Relaxed structures from a DFT study of interstitial H near the interface of orthorhombic HfO2(100) on amorphous Al2O3

They can include metastable forms and reference structures, such as a clean host or a free molecule. Learned potentials proposed many of the starting structures, and made any amorphous part.

A periodic cell (Al108HHf100O362, charge +1), relaxed in HSE06:
571
Lattice="11.312 11.2991 0 -11.2096 11.2991 0 0 0 24.4026" pbc="T T T"
O -7.653 8.148 0.112
O 3.613 8.154 0.105
O -3.778 8.67 0.109
O 7.477 8.68 0.111
O -6.772 10.733 0.093
O 4.488 10.736 0.083
O -5.026 12.889 0.096
O 6.233 12.885 0.1
O -4.122 15.253 0.054
O 7.136 15.252 0.059
O 1.39 3.4 0.169
O -2.671 6.098 0.162
O 1.432 14.696 0.162
O -6.532 15.776 0.234
O 4.725 15.769 0.232
O -2.621 17.398 0.162
O -1.216 10.05 0.369
O 10.041 10.052 0.371
O -0.173 6.458 0.526
O -9.451 10.959 0.528
O 1.808 10.957 0.53
O -2.267 13.483 0.488
O 8.977 13.479 0.472
O -0.122 17.762 0.529
Hf -4.864 11.062 0.934
Hf 6.395 11.058 0.934
Hf 4.132 6.37 1.049
Hf 4.183 17.664 1.048
Hf -2.433 4.246 1.136
Hf -9.309 12.955 1.126
Hf 1.949 12.954 1.12
Hf -2.381 15.542 1.138
Hf -0.205 8.328 1.205
Hf -0.155 19.629 1.214
Hf 1.068 5.065 1.414
Hf 1.117 16.364 1.412
Hf -3.74 7.197 1.495
Hf -8.02 9.696 1.457
Hf 3.239 9.697 1.451
Hf -1.371 11.922 1.543
Hf 9.885 11.925 1.544
Hf -5.689 14.329 1.458
Hf 5.569 14.327 1.459
Hf -3.688 18.497 1.496
O -7.446 13.104 1.824
O 3.811 13.101 1.821
O -3.118 10.905 1.966
O 8.141 10.905 1.966
O -0.662 4.026 2.071
O 1.535 8.556 2.065
O -0.612 15.333 2.078
O 1.585 19.862 2.072
O -5.361 6.165 2.224
O 5.903 6.164 2.225
O -1.834 7.907 2.406
O -1.787 19.209 2.407
O 0.426 1.152 2.486
O 2.801 5.632 2.516
O -6.177 10.183 2.459
O 5.081 10.182 2.451
O 0.48 12.452 2.485
O 2.849 16.933 2.516
O -3.915 14.709 2.554
O 7.342 14.708 2.556
O -7.409 7.971 2.717
O 3.852 7.97 2.715
O -5.163 12.508 2.684
O 6.095 12.506 2.685
O 1.628 3.388 2.768
O -2.924 5.651 2.776
O -0.715 10.24 2.836
O 1.677 14.69 2.767
O -2.872 16.953 2.781
O -0.667 21.541 2.838
O 0.398 6.357 3.121
O -4.172 8.514 3.111
O 7.087 8.516 3.111
O -8.606 10.888 3.133
O 2.654 10.884 3.131
O 0.447 17.662 3.122
O -1.836 13.06 3.216
O 9.42 13.063 3.212
O -6.329 15.23 3.225
O 4.927 15.231 3.224
Hf -2.483 9.627 3.679
Hf 8.776 9.626 3.681
Hf -6.875 11.937 3.702
Hf 4.382 11.937 3.7
Hf -0.153 2.887 3.76
Hf -4.688 5.113 3.839
Hf 2.112 7.401 3.766
Hf -0.102 14.186 3.76
Hf -4.635 16.41 3.842
Hf 2.164 18.7 3.768
Hf 3.063 4.072 4.101
Hf -1.414 6.347 4.063
Hf -5.949 8.62 4.076
Hf 5.311 8.617 4.075
Hf -10.452 10.855 4.092
Hf 0.809 10.856 4.09
Hf -3.678 13.134 4.065
Hf 7.578 13.135 4.065
Hf 3.111 15.373 4.102
Hf -1.361 17.642 4.067
O 0.949 8.82 4.647
O -3.562 11.066 4.627
O 7.697 11.067 4.626
O -8.04 13.31 4.627
O 3.218 13.311 4.626
O -1.299 4.316 4.661
O -5.833 6.581 4.696
O 5.435 6.58 4.699
O -1.244 15.614 4.668
O 0.998 20.117 4.651
O 0.151 1.293 5.116
O 2.409 5.819 5.115
O -2.079 8.089 5.072
O -6.584 10.366 5.106
O 4.678 10.364 5.1
O 0.205 12.593 5.115
O 2.457 17.119 5.117
O -2.028 19.385 5.073
O -4.298 14.835 5.174
O 6.958 14.838 5.176
O -5.429 12.598 5.344
O 5.827 12.6 5.341
O 1.301 3.543 5.378
O -3.204 5.818 5.353
O -7.721 8.098 5.356
O 3.544 8.094 5.356
O -0.929 10.34 5.405
O 10.332 10.338 5.41
O 1.352 14.844 5.385
O -3.148 17.113 5.365
O -0.194 6.557 5.812
O -4.678 8.83 5.807
O 6.583 8.827 5.81
O -9.188 11.054 5.838
O 2.075 11.055 5.835
O -2.413 13.329 5.826
O 8.844 13.329 5.823
O -6.894 15.586 5.844
O 4.36 15.588 5.843
O -0.143 17.854 5.821
Hf -2.56 4.079 6.382
Hf 4.207 6.343 6.382
Hf -0.302 8.605 6.371
Hf -4.777 10.863 6.363
Hf 6.478 10.863 6.359
Hf -9.27 13.087 6.377
Hf 1.988 13.087 6.379
Hf -2.503 15.37 6.39
Hf 4.255 17.645 6.379
Hf -0.25 19.9 6.373
Hf 0.958 5.132 6.701
Hf -3.532 7.398 6.698
Hf -8.013 9.662 6.725
Hf 3.245 9.66 6.721
Hf -1.272 11.915 6.707
Hf 9.985 11.917 6.705
Hf -5.738 14.161 6.726
Hf 5.512 14.165 6.723
Hf 1.004 16.424 6.714
Hf -3.485 18.694 6.699
O -5.217 6.239 7.247
O -0.735 3.973 7.287
O 6.046 6.242 7.256
O 1.523 8.547 7.285
O -2.98 10.777 7.3
O 8.277 10.771 7.296
O -7.447 13.001 7.289
O 3.809 13.004 7.29
O -0.685 15.272 7.305
O 1.57 19.855 7.296
O 0.46 1.116 7.722
O 2.728 5.649 7.692
O -1.767 7.934 7.743
O 0.511 12.422 7.72
O -3.971 14.709 7.75
O 7.285 14.708 7.75
O 2.775 16.954 7.698
O -1.718 19.229 7.746
O -6.219 10.174 7.781
O 5.039 10.169 7.773
O 1.603 3.378 8.009
O -2.849 5.652 7.957
O -7.372 7.925 7.967
O 3.887 7.922 7.975
O -0.647 10.164 7.996
O -5.082 12.447 8.005
O 6.169 12.442 7.994
O 1.654 14.68 8.028
O -2.799 16.951 7.976
O -0.603 21.461 8.008
O 0.386 6.264 8.442
O -4.108 8.48 8.454
O 7.156 8.483 8.469
O -8.565 10.752 8.503
O 2.692 10.755 8.492
O -1.836 13.056 8.479
O 9.416 13.061 8.469
O -6.316 15.264 8.481
O 4.939 15.265 8.479
O 0.434 17.565 8.458
Hf -0.205 2.868 8.997
Hf -4.672 5.149 8.982
Hf 2.108 7.362 8.974
Hf -2.437 9.681 9.046
Hf 8.818 9.674 9.036
Hf -6.827 11.875 9.014
Hf 4.417 11.874 9.012
Hf -0.144 14.15 9.023
Hf -4.614 16.432 8.989
Hf 2.177 18.652 8.971
Hf 3.084 3.995 9.327
Hf -1.421 6.376 9.327
Hf -10.432 10.762 9.276
Hf 0.825 10.771 9.28
Hf 3.138 15.297 9.349
Hf -1.374 17.662 9.329
Hf 5.355 8.541 9.38
Hf -5.897 8.552 9.384
Hf -3.635 13.144 9.406
Hf 7.599 13.161 9.373
O -5.931 6.511 9.814
O 5.346 6.503 9.821
O 0.931 8.765 9.904
O 7.709 11.125 9.948
O -8.035 13.249 9.895
O 3.236 13.257 9.915
O 0.976 20.043 9.909
O -1.24 4.353 9.974
O -3.576 11.119 9.959
O -1.18 15.65 9.994
O 2.435 5.72 10.208
O 2.475 17.024 10.224
O 0.155 1.201 10.275
O 0.248 12.495 10.282
O -4.22 14.888 10.339
O 7.007 14.891 10.338
O -2.006 8.101 10.394
O -1.961 19.394 10.404
O -3.248 5.878 10.506
O -6.551 10.318 10.495
O 4.738 10.304 10.476
O -3.188 17.177 10.542
O 3.51 8.039 10.632
O -7.769 8.052 10.636
O -0.989 10.393 10.593
O 10.315 10.37 10.625
O 1.29 3.466 10.666
O -5.499 12.644 10.684
O 5.769 12.639 10.662
O 1.353 14.766 10.696
O 6.719 8.846 11.046
O -4.545 8.863 11.001
O 8.881 13.37 11.116
O -0.204 6.589 11.167
O -9.216 10.877 11.188
O 2.108 10.884 11.173
O -2.363 13.332 11.155
O -6.896 15.511 11.21
O 4.37 15.54 11.213
O -0.17 17.899 11.205
Hf -9.333 12.866 11.458
Hf 1.925 12.858 11.491
Hf -2.687 4.179 11.614
Hf 4.058 6.246 11.577
Hf -0.252 8.715 11.621
Hf -2.62 15.445 11.637
Hf 4.121 17.576 11.598
Hf -0.193 19.969 11.595
Hf -4.772 10.826 11.678
Hf 6.503 10.835 11.659
Hf 0.777 5.024 11.863
Hf -3.432 7.402 11.94
Hf 0.843 16.325 11.881
Hf -3.391 18.682 11.945
Hf 10.035 12.01 12.009
Hf -7.883 9.531 12.101
Hf 3.391 9.526 12.087
Hf -1.236 11.912 12.145
Hf -5.897 14.028 12.206
Hf 5.375 14.045 12.171
O 5.864 6.718 12.347
O -5.393 6.793 12.331
O -0.875 4.085 12.623
O 8.437 10.713 12.604
O -0.812 15.397 12.646
O 2.341 5.892 12.694
O -2.868 10.638 12.667
O -7.824 13.218 12.713
O 3.463 13.26 12.716
O 2.38 17.242 12.7
O 1.484 8.496 12.76
O 1.48 19.857 12.807
O 0.408 1.621 12.866
O 0.456 12.93 12.9
O 7.142 14.697 12.935
O -4.123 14.697 12.951
O -2.968 5.695 13.068
O -1.624 8.056 13.093
O -0.202 10.309 13.077
O 6.193 12.242 13.147
O -2.897 17.007 13.098
O -1.639 19.438 13.14
O -6.08 9.806 13.163
O 5.199 9.841 13.175
O -5.105 12.235 13.179
O -0.299 21.639 13.256
O -7.473 7.713 13.382
O 3.778 7.674 13.39
O -1.847 1.922 13.841
O 1.351 3.845 13.84
O -3.912 8.237 13.801
Al -0.331 2.946 13.907
Al 5.489 7.534 13.939
Al -5.659 7.755 13.875
O 7.227 8.019 13.938
Al 9.286 9.844 13.948
O -8.417 10.419 13.888
O 2.854 10.395 13.868
O -1.807 13.238 13.887
Al -0.274 14.253 13.926
O 1.421 15.17 13.859
Al 2.074 7.117 14.011
Al -2.614 9.477 14.045
Al 2.153 18.442 14.041
Al -8.369 14.13 14.134
Al 2.935 14.177 14.143
O -6.824 14.984 14.116
O 4.46 15.068 14.102
Al 1.188 9.867 14.16
Al 1.245 21.172 14.228
Al -3.309 14.006 14.336
Al 7.962 13.983 14.3
O 0.309 6.323 14.431
O 0.35 17.663 14.45
H 7.335 8.791 14.514
Al -3.601 5.68 14.717
Al -1.127 7.315 14.7
Al 6.499 11.544 14.728
Al -3.561 16.998 14.738
Al -1.102 18.625 14.726
O 5.86 5.922 14.807
O -5.349 6.045 14.777
Al -4.832 11.63 14.803
Al 4.227 9.897 14.943
Al -7.069 9.924 14.993
O 7.892 10.382 15.108
Al 4.414 5.017 15.219
O -3.502 10.514 15.232
Al 4.511 16.43 15.178
O 2.743 5.743 15.318
O 1.582 8.377 15.261
O 2.803 17.089 15.313
O 1.693 19.69 15.297
O -3.177 4.078 15.385
Al 0.97 4.912 15.374
O -1.259 9.008 15.364
O 7.121 12.996 15.428
O -3.118 15.409 15.4
Al 1.027 16.249 15.375
O -1.057 20.304 15.416
O 5.221 8.421 15.472
O -6.03 8.485 15.466
O -4.237 13.106 15.472
O -8.944 13.441 15.544
O 2.372 13.393 15.508
O -0.486 3.811 15.558
O 0.771 10.929 15.598
O -0.421 15.139 15.566
O -2.378 6.561 15.695
O -10.464 10.947 15.652
O -2.338 17.877 15.729
O 5.145 11.214 15.753
O -6.212 11.296 15.778
O -8.023 9.926 16.527
O 3.244 9.915 16.465
Al -9.573 12.232 16.527
Al 1.708 12.186 16.473
Al -1.91 3.919 16.649
Al -0.281 9.912 16.555
Al -1.849 15.25 16.645
Al -0.156 21.222 16.646
Al 2.227 8.613 16.909
Al 8.216 10.207 16.876
Al -3.079 10.251 16.926
O 4.473 16.144 16.927
O 4.388 4.798 16.969
Al -5.172 8.101 16.971
Al 6.051 8.072 17.006
Al 2.311 19.898 16.956
Al 7.37 13.233 17.123
O 1.151 5.206 17.198
Al -3.898 13.27 17.163
O 1.223 16.515 17.199
O -2.205 2.273 17.3
O -3.437 8.579 17.284
O 7.799 8.562 17.271
O -2.15 13.597 17.265
O -4.634 6.414 17.402
O -1.479 10.836 17.421
O 9.785 10.81 17.419
Al 4.357 10.956 17.438
O -4.607 17.697 17.415
Al 2.895 5.631 17.479
Al -6.919 10.985 17.475
Al 2.974 16.923 17.48
Al -2.73 6.842 17.619
O 3.107 7.353 17.729
O 7.325 11.528 17.665
O -3.937 11.582 17.727
O 0.526 12.663 17.725
Al -2.685 18.139 17.653
O 0.44 1.34 17.781
O 0.743 9.146 17.78
O 2.858 11.942 17.81
O -8.41 11.988 17.843
O 6.48 14.48 17.793
O 3.179 18.638 17.764
O 0.841 20.433 17.849
O -5.922 9.385 17.902
O 5.313 9.373 17.904
O -4.778 14.491 17.892
Al -5.316 16.11 17.91
Al 5.975 16.109 17.873
O -2.267 5.049 17.957
O -2.22 16.352 17.97
O -0.975 7.154 18.212
Al -1.134 12.464 18.208
O -0.912 18.444 18.236
Al 10.086 12.428 18.29
Al 0.196 5.846 18.555
Al 0.265 17.131 18.568
O -6.162 11.591 18.996
O 5.112 11.599 18.96
Al 1.705 12.383 19.13
Al -9.566 12.4 19.172
O 3.1 5.344 19.295
Al 0.05 8.323 19.269
O 3.165 16.618 19.291
Al 0.115 19.598 19.309
O 1.215 6.988 19.441
Al -4.332 11.403 19.443
Al 6.936 11.404 19.391
O 1.277 18.26 19.474
Al -6.265 9.191 19.588
Al 4.991 9.203 19.597
O 5.896 16.196 19.637
O 1.681 2.856 19.732
O -3.301 6.775 19.701
Al 3.049 7.229 19.74
O 1.73 14.133 19.719
O -5.383 16.216 19.671
O -3.252 18.081 19.697
O -1.085 2.148 19.789
O -0.443 4.757 19.777
O 4.985 7.463 19.842
O -8.04 9.169 19.829
O 3.217 9.174 19.823
O -1.049 13.406 19.754
O -0.39 16.025 19.769
Al 3.116 18.51 19.752
Al -2.249 5.135 19.944
O -6.275 7.451 19.85
O 0.536 11.147 19.947
O 8.863 11.508 19.882
Al -2.194 16.42 19.946
O -10.719 11.147 19.976
O -2.459 11.475 19.982
O -1.466 8.872 20.121
O -1.413 20.172 20.127
Al 3.056 3.883 20.236
Al 3.102 15.161 20.232
O -3.178 3.707 20.304
Al -4.973 6.417 20.315
Al 6.287 6.435 20.327
O -4.853 9.978 20.341
O 6.426 9.994 20.322
O 6.862 12.913 20.317
O -6.771 14.125 20.322
O 4.497 14.117 20.319
O -3.12 14.989 20.303
Al 0.103 3.23 20.411
Al -6.773 12.376 20.434
Al 4.489 12.367 20.405
O -4.427 12.916 20.359
Al 0.143 14.488 20.392
O 2.812 11.846 20.472
O -8.453 11.854 20.505
Al -4.956 14.663 20.469
Al 6.306 14.659 20.481
Al -1.04 10.555 20.641
Al 10.231 10.551 20.644
Al -2.639 13.267 20.62
Al 8.633 13.297 20.612
Al -9.2 10.207 20.734
Al 2.052 10.212 20.723
O 0.824 8.914 20.951
O 0.878 20.207 20.966
Al -2.39 7.675 21.123
Al -2.338 18.974 21.131
O -1.982 5.981 21.564
O -1.927 17.277 21.556
O 3.026 7.162 21.784
O 3.082 18.447 21.789
O 2.525 4.293 21.928
O 5.042 11.604 21.932
O 2.565 15.579 21.92
O -3.546 8.686 22.026
O 7.714 8.697 22.023
O -6.222 11.601 21.955
O 0.232 2.774 22.115
O -4.875 6.224 22.056
Al -4.954 10.262 22.09
Al 6.314 10.27 22.076
O 0.268 14.054 22.102
O -4.811 17.542 22.064
O -5.005 14.811 22.277
O 6.266 14.789 22.284
O 0.468 6.336 22.432
Al 0.276 8.092 22.389
O -8.493 10.069 22.412
O 2.766 10.082 22.401
O -0.996 10.545 22.391
O 10.247 10.55 22.392
O -2.502 13.357 22.388
O 8.767 13.352 22.379
O 0.518 17.63 22.438
Al 0.328 19.384 22.403
O -5.984 8.864 22.534
O 5.275 8.876 22.515
Al 2.128 5.895 22.634
Al 2.178 17.181 22.632
Al -7.68 8.525 22.789
Al 3.576 8.537 22.783
Al 1.803 2.987 22.908
O -1.43 7.973 22.893
Al 1.837 14.276 22.901
O -1.383 19.269 22.888
Al -4.699 7.749 23.089
Al 6.558 7.765 23.094
Al -7.574 11.445 23.098
Al 3.694 11.452 23.085
Al -1.24 5.995 23.284
Al -1.191 17.29 23.285
Al -1.105 2.476 23.396
Al -2.449 9.555 23.387
Al 8.81 9.563 23.387
O -3.857 10.842 23.381
O 7.404 10.85 23.373
O -8.479 12.905 23.403
O 2.778 12.903 23.393
Al -3.944 13.785 23.379
Al -1.061 13.772 23.402
Al 7.34 13.772 23.4
Al -5.18 16.269 23.392
Al 6.078 16.256 23.39
O -1.263 4.221 23.773
O 0.82 8.912 23.815
Al 0.262 10.654 23.791
O -1.208 15.52 23.774
O 0.863 20.215 23.823
Al 0.309 21.956 23.796
O -0.152 1.112 24.219
O -0.098 12.408 24.218
O -5.369 6.659 24.311
O 5.891 6.67 24.314
O 2.422 5.826 24.359
O 2.472 17.117 24.357
